DFT results

[SCAN] Al₄B₂N₄AsP (space group Cm): average electron effective mass = 0.32 m_0
[DFT-HSE06] Nb₃Zr₅ (space group P4/mmm): calculated band gap E_g = 0.0 eV
[DFT-r2SCAN] LaGe₅ (space group Immm) (remark: without LO-TO splitting): top zone-centre optical mode = 221 cm-1
[DFT-PBEsol] CdSr₂AsSb (space group Cmc2₁), ε_biax = +0.5% in the (010) plane: V/N = 30 Å3/atom
[mBEEF] ScPtPdIn (space group F-43m), -3.6% biaxial strain in the (111) plane: electronic density of states near the Fermi level (within about 0.2 eV) = 0.428 states/eV per atom, avg. Fermi velocity v_F = 7.168 10⁵ m/s, energy difference ΔE with respect to the unstrained lattice = 38.62 meV/atom, mean in-plane stress σ_∥ (positive = tensile) = -10.20 GPa
[DFT-r2SCAN] tetragonal HfO₂, +2% uniaxial strain parallel to [110]: calculated band gap E_g = 5.1 eV; vs observed: unstrained HfO2 (phase not stated): band gap = 5.9 eV
[DFT-r2SCAN] Ni₂Pt₂Mn (space group C2/m) (remark: not the ground state): E_f = -0.3 eV per atom
[r²SCAN+D3(BJ)] TaZrBa₂O₆ (space group P4/mmm): V/N = 14 Å3/atom
[HISS] PbHg₂SSe₂ (space group P3m1): V/N = 31 Å3/atom
[r²SCAN+SOC] Ir4Bi4TeSe3 (space group R3): calculated band gap E_g = 0.5 eV
[DFT-PBEsol] RuW₂Nb₂Ta (space group Cmmm): compression modulus = 255 GPa
[SevenNet-l3i5 (machine-learned potential)] In₂Ga₂As₂PSb (space group P2): Voigt–Reuss–Hill shear modulus = 25.88 GPa, Young's modulus E in the Hill approximation = 66.37 GPa, Poisson's ratio ν_H in the Hill approximation = 0.282, hardness (Vickers, empirical estimate) = 3.908 GPa, polycrystalline P-wave velocity = 4.082 km s⁻¹, shear sound speed (polycrystalline) = 2.249 km s⁻¹
[SevenNet-l3i5 (machine-learned potential)] rock-salt ScSe (space group Fm-3m), +1.5% biaxial strain in the (110) plane: wavenumber of the lowest-lying optical phonon at the Brillouin zone centre (negative if imaginary) = 208.7 cm-1
[vdW-DF3-opt2] Ag₂Rb₂SeTe (space group P6̄m2), ε_biax = -3% in the (101̄0) plane: wavenumber of the lowest-lying optical phonon at the Brillouin zone centre (negative if imaginary) = 43.49 cm-1
[DFT-PBEsol] Cd₅ZnNi₄Pd₂ (space group I4/mmm), at a pressure of 3 GPa: V/N = 14 Å3/atom
[OFR2] In₂CdCo₆Sc₃ (space group C2/m): electronic density of states near the Fermi level (within about 0.4 eV) = 0.785 states/eV per atom